* amorphous InGaZnO₄ with a low mass density of 5.24 g cm⁻³, O atom (bonded to 1 In, 1 Ga and 1 Zn; 2.14 Å from the defect) at interstitial H (charge +1; as a hydroxyl; nearest metals Ga at 2.4 Å, Zn at 2.5 Å, Ga at 2.7 Å, Ga at 3.4 Å and Zn at 3.5 Å): LAK on r²SCAN geometries (remark: such values missed their lab check; a learned potential made the glass) ¹⁷O C_Q 4.01 MHz